We ran LAK on r²SCAN geometries on an O atom (bonded to 1 In, 1 Ga and 1 Zn; 3.88 Å from the defect) at an O vacancy (charge 0; the missing O was bonded to 2 In and 1 Zn; nearest metals Zn at 1.6 Å, In at 1.9 Å, In at 1.9 Å, Ga at 3.3 Å and Zn at 3.6 Å) in amorphous InGaZnO₄ quenched at 3 K/ps (remark: such values missed their lab check; a learned potential made the glass) and found that its quadrupole coupling C_Q of ¹⁷O is 3.06 MHz.